Zr substituting for Ni at the Σ5 (310)[001] symmetric tilt grain boundary in CsCl-type NiAl, boundary decorated with one Zr atom per 0.52 nm², elongated along its normal at 0 K with the cross-section held fixed, bicrystal cell of 112 sites, smallest width 5.7 Å, interboundary distance 13 Å by DFT (PBEsol) (remark: not checked against measurements) -> relative change in theoretical tensile strength from the clean GB -12.2 %